First-principles data

Compound & Symmetry & System & Method & Voronoi spin population of the atom [electrons] \\
\hline
monoclinic HfO2 & P21/c & La on Hf's site next to Nb on Hf's site, charge +2, spin 1, about C1 symmetry, nucleus: La with 7 O at 2.31 to 2.43 Å, part of the defect, 4.3 Å from the atom with the most spin & PBEsol on HSE06 geometries & 0.032 \\
4H-carborundum & - & platinum interstitial (Pt$_{i}$), 4H polytype, charge +1, spin 1/2, about C1 symmetry, nucleus: Si with 4 C at 1.85 to 1.93 Å and 1 Pt at 2.53 Å, 1.87 Å from the atom with the most spin & r2SCAN on HSE06 geometries & 0.009 \\